DFT results

We ran r²SCAN on a hafnium atom occupying a niobium lattice site (Hf_Nb) in anti-NiAs-type NbN (1 in every 18 substituted) (remark: doubtful) and found that its ΔE_sub is -0.99 eV.
We ran HSE06 on a silver atom occupying a platinum lattice site (Ag_Pt) (site 2 of 3) in tetragonal Pt3Al in #127 (1 in every 24 substituted) and found that its ΔE_sub is 0.77 eV.